Fe7Ru in P-6m2, #187, external pressure of 4 GPa
functional: r2SCAN
remark: doubtful
volume: 10.2 Å³/atom

InGa2P2As in P3m1, #156, external pressure of 2 GPa
functional: GW (G0W0@PBE)
calculated band gap: 0.78 eV

Rb2NiTe2 in Immm, #71, uniaxial [010] strain of -2%
functional: PBE
energy relative to the unstrained cell: 1.209 meV/atom
uniaxial stress, positive in tension: -0.557 GPa

Cs6PAs in P-6m2
functional: PBE
calculated band gap: 0.00 eV